First-principles data

We ran r²SCAN+rVV10 on BaF2(110) covered by La2Zr2O7(110) and found that its work of separation is 0.62 J/m², its shortest distance across is 2.27 Å and its interface dipole is 0.94 eV.

When the LaPd3(100)/MoO3(100) contact is calculated with r²SCAN+rVV10 with HSE06 band edges (remark: this method failed a lab check: a barrier's change between two metals on one substrate), the electron barrier is 0.23 eV and the hole barrier is 2.98 eV.

When the AlxGa1−xP (x = 0.1875)/AlP heterojunction grown on GaP(001) is calculated with HSE06 with spin–orbit coupling, the electron barrier from the first layer into the second is -0.516 eV, the hole barrier from the first layer into the second is 0.488 eV, the calculated first layer's gap is 2.233 eV and the calculated second layer's gap is 2.204 eV.

We ran r²SCAN+rVV10 on P-4m2 InGaP2(100) [zincblende (110)] on I-42d AgAlSe2(110), fit 2 and found that its work of separation is 0.60 J/m², its shortest distance across is 2.30 Å and its interface dipole is -0.07 eV.

We ran r²SCAN+rVV10 on YScO3(001) covered by ZnSe(110) and found that its work of separation is 1.30 J/m², its shortest distance across is 1.95 Å and its interface dipole is 0.88 eV.

We ran r²SCAN+rVV10 on LaN(100) covered by hexagonal La(0001) and found that its shortest distance across is 2.35 Å and its interface dipole is 1.17 eV.

We ran r²SCAN+rVV10 on Au(100) covered by trigonal La2O3(0001) (remark: this method missed its lab check) and found that its static permittivity of the film along the normal is 25.3.

We ran r²SCAN+rVV10 with HSE06 band edges on a CaZn2P2(0001)/InSe(0001) [P6_3/mmc] heterostructure and found that its valence offset (film less substrate) is 1.39 eV and its conduction offset (film less substrate) is 1.77 eV.

When C2/m Hf2Te(001) on R3c Ag3AsSe3(11-20) is calculated with r²SCAN+rVV10 with HSE06 band edges (remark: this method failed a lab check: a barrier's change between two metals on one substrate), the electron barrier is 0.91 eV and the hole barrier is 0.43 eV.

We ran r²SCAN+rVV10 on BaNiO3(10-10) covered by Re(0001) (remark: this method failed a lab check: work of separation) and found that its work of separation is 1.66 J/m².

When the YAg(110)/InGa3N4(010) [wurtzite (11-20)] contact is calculated with r²SCAN+rVV10 with HSE06 band edges (remark: this method failed a lab check: a barrier's change between two metals on one substrate), the electron barrier is 0.26 eV and the hole barrier is 1.92 eV.

We ran r²SCAN+rVV10 on CdP2(100) covered by MoO3(100) and found that its work of separation is 0.65 J/m², its shortest distance across is 2.34 Å and its interface dipole is 2.59 eV.

When NaHoS2(10-14) covered by Ru4Si3(001) is calculated with r²SCAN+rVV10, the shortest distance across is 2.23 Å and the interface dipole is 1.00 eV.

When the In0.875Al0.0625Ga0.0625As0.9375Sb0.0625/AlAs1−xSbx (x = 0.9375) heterojunction grown on GaSb(110) is calculated with HSE06 with spin–orbit coupling, the electron barrier from the first layer into the second is 1.369 eV, the hole barrier from the first layer into the second is -0.126 eV, the calculated first layer's gap is 0.238 eV and the calculated second layer's gap is 1.481 eV.

When Na(110) on TiSi2(010) (C54 structure) is calculated with r²SCAN+rVV10, the work of separation is 1.19 J/m², the work of adhesion (at most twice the metal's surface energy) is 0.53 J/m², the contact angle is 0 degrees and the spacing is 1.98 Å.

When ZrN on top of Ge(110) is calculated with r²SCAN with HSE06 band edges (remark: this method failed its lab check), the electron barrier is 0.69 eV and the hole barrier is -0.04 eV.